Q: What does PET-OMat-S (machine-learned potential) give for orthorhombic NbRh2Zr2 in Immm (remark: without LO-TO splitting)?
A: The top zone-centre optical mode is 243 cm-1.

Task: estimate the r2SCAN+D3(BJ) result for triclinic C22H4F8O2 in P-1 (under 2 GPa) (remark: without LO-TO splitting).
Answer: top zone-centre optical mode 3267 cm-1

Task: estimate the PET-OMat-S (machine-learned potential) result for Fe6NiIrAl8 in I4/mmm (remark: without LO-TO splitting).
Answer: top zone-centre optical mode 394 cm-1

Q: What does MACE-MPA-0 (machine-learned potential) give for tetragonal ErGa4Zr2 in I4/mmm (remark: without LO-TO splitting)?
A: The top zone-centre optical mode is 201 cm-1.

Q: What does MACE-MPA-0 (machine-learned potential) give for monoclinic Co2PdSn4 in C2/m (remark: without LO-TO splitting)?
A: The top zone-centre optical mode is 213 cm-1.

Task: estimate the hybrid DFT (HSE06) result for YTaGe in P4/nmm (remark: without LO-TO splitting).
Answer: top zone-centre optical mode 213 cm-1

Task: estimate the PET-OMat-S (machine-learned potential) result for ZrTiMn2Cu8Ga4 in I4/mmm (remark: without LO-TO splitting).
Answer: top zone-centre optical mode 260 cm-1

Q: What does PET-OMat-S (machine-learned potential) give for tetragonal Hf2NbSb in P4/mmm (remark: without LO-TO splitting)?
A: The top zone-centre optical mode is 191 cm-1.

Task: estimate the DFT (PBEsol) result for orthorhombic Ge2LiP3 in Imm2 (remark: without LO-TO splitting).
Answer: top zone-centre optical mode 464 cm-1

Q: What does SevenNet-0 (machine-learned potential) give for cubic LaPd4Zn in F-43m (remark: without LO-TO splitting)?
A: The top zone-centre optical mode is 261 cm-1.

Task: estimate the DFT (PBEsol) result for cubic AlBa2NbO6 in Fm-3m (remark: without LO-TO splitting).
Answer: top zone-centre optical mode 760 cm-1

Q: What does MACE-MPA-0 (machine-learned potential) give for orthorhombic AlFeGa in Pmmm (remark: without LO-TO splitting)?
A: The top zone-centre optical mode is 325 cm-1.